First-principles data

[PBEsol] MgHg2Te3 in Cmc2_1: electron effective mass m* = 0.04 m_0
[LDA] RbGaCl3 in C2/m: electron effective mass m* = 0.86 m_0
[WC] LaBiInS4Cl in Cm: electron effective mass m* = 0.49 m_0
[r2SCAN] Ba2CdCaSe4 in P2/m: electron effective mass m* = 0.21 m_0
[MVS] ZnHfN2 in I41/amd: electron effective mass m* = 0.39 m_0
[HSE06] ordered Ta0.5Nb0.5BiO5 in Amm2: electron effective mass m* = 0.87 m_0
[r2SCAN] ordered CsK0.5Rb0.5Te in P-4m2: electron effective mass m* = 0.33 m_0
[PBEsol] BaMgS2 in Pmmn: electron effective mass m* = 0.49 m_0